First-principles data

1T-hafnium(IV) selenide (P3̄m1), two-dimensional crystal, 5 layers / HSE06@PBE / theoretical electronic band gap: 1.13 eV [experimental value: bulk HfSe2 (P-3m1): band gap 1.13 eV]